Task: estimate the HSE12s result for LiGePSe (R3m, #160).
Answer: calculated band gap 0.89 eV

Q: What does PBEsol give for GaInAl2AsSb3 (Amm2, #38)?
A: The elastic Debye temperature is 253.4 K.

Q: What does SOGGA11-X give for alpha-MgCl2 (R-3m) (+1.8% shear strain between [1-100] and [11-20])?
A: The calculated band gap is 8.91 eV.
In experiments on unstrained MgCl2 (R-3m), the band gap is 9.2 eV.

Q: What does r2SCAN give for TaCoGe (P4/nmm) (+1.5% uniaxial strain along [001])?
A: The volume is 14.0 Å³ per atom.

Task: estimate the HSE06 result for ordered Ge2.5Si0.5N4 (F-43m, #216).
Answer: calculated smallest direct gap 3.294 eV

Task: estimate the rev-vdW-DF2 result for TiNbSi2 (Immm).
Answer: formation energy -0.43 eV per atom

Q: What does LDA give for Ru3NiZn2Ca4 (Cm, #8)?
A: The density of states within about 0.4 eV of the Fermi level is 0.648 states/eV per atom.

Q: What does PET-OMat-S (machine-learned potential) give for Hg3SSe2 (C2/c, #15)?
A: The formation energy is -0.13 eV per atom.

Task: estimate the r2SCAN result for Ga4InN4Sb (R3m, #160).
Answer: density 6.334 g/cm³, mean distance to the nearest neighbour 2.050 Å, lattice constant a 3.183 Å, lattice constant c 51.23 Å and mean distance from the N site to its 4 nearest neighbours 1.965 Å

Q: What does LDA give for PtFe3B2 (Fmm2, #42)?
A: The density of states within about 0.2 eV of the Fermi level is 0.710 states/eV per atom, the spin polarisation near the Fermi level is -24.61 % and the largest spin moment on one atom is 2.049 μB.

Task: estimate the HSE06 result for TiO2 (titanium dioxide) (P2_1/c, #14).
Answer: calculated band gap 5.00 eV
In the lab, TiO2 (phase not stated) shows a band gap of 3.0 eV (298 K).

Q: What does GW (G0W0@r2SCAN) give for K3H2F (I4/mmm, #139)?
A: The calculated band gap is 7.11 eV.

Task: estimate the SevenNet-0 (machine-learned potential) result for Zn4Sc3Y (P4/mmm, #123).
Answer: bulk modulus 69 GPa

Q: What does r2SCAN+D3(BJ)-ATM give for TaCa2CsO5 (Immm, #71)?
A: The electron effective mass is 0.90 electron masses.

Q: What does SOGGA give for Ga2Ni4TiY (P-6m2, #187)?
A: The density of states within about 0.2 eV of the Fermi level is 0.741 states/eV per atom.

Q: What does HSE06 give for Ta2NbC2Si (I4mm) (on the lattice of Ta2VC2Si)?
A: The density of states within about 0.2 eV of the Fermi level is 0.159 states/eV per atom.